Computed values

HfSn3S8 [P4/mmm], at 5 GPa by DFT-PBE => near-Fermi-level density of states (DOS, window half-width ≈ 0.4 eV) 0.598 states/eV per atom
Ni3RuSi8 [No. 65], +1% (001) biaxial strain by GFN1-xTB (tight binding) => mean atomic volume 15.3 Å^3/atom
FeNi2Pd [No. 123] by PET-OMat-S (machine-learned potential) (remark: without LO-TO splitting) => maximum zone-center phonon frequency (no LO-TO splitting) 253 1/cm
CoGe6NiRu [No. 12] by MACE-MPA-0 (machine-learned potential) => mean atomic volume 16.1 Å^3/atom